## BeMgP$_{4}$PbSn (I-4)
r²SCAN+rVV10 results
remark: doubtful: it includes the strain energy of another functional's geometry
energy of mixing from MgBeSn2P4 and MgBePb2P4 in the I-4 structure: 6.548 meV/atom